Compound  Space group  Method  Result
InAlP2  No. 122  optB88-vdW  a-axis length 5.721 Å; length of lattice vector c 11.382 Å
hexagonal MnPtGa  P63/mmc  BEEF-vdW  enthalpy of formation -0.5 eV per atom